Simulation summary

Formula; Space group; System; Method; Remark; Apparent activation energy for diffusion parallel to c by the Ru vacancy mechanism at 300 °C, formation and migration energies combined [eV]; Apparent activation energy for diffusion parallel to c by the Si vacancy mechanism at 300 °C, formation and migration energies combined [eV]; Effective activation energy of Ru interstitial diffusion along the c axis at 300 °C (formation + migration) [eV]
Ru2Si; Pnma; Si excess of 0.2 at.%; PBEsol + dilute-defect thermodynamics; the same calculation in r2SCAN missed its lab check on diffusion in compounds; 3.31; 5.85; 5.17